Formula & Theory & Co-Si internuclear distance to the outgoing ligand in the undissociated reactant [Å] & Total Wiberg-Mayer bond order to the leaving ligand & Relaxed bond force constant k$_{relaxed}$ for the bond that dissociates [N/m] & Bader charge of the leaving ligand in the reactant [e] & Vertical bond dissociation energy, electronic energy only [kJ mol⁻¹] \\
\hline
gas-phase reaction Co(SiH3)(CO)4 → Co(CO)4 + SiH3 & PBE0-D3(BJ) & 2.325 & 0.50 & 141 & 0.28 & 247 \\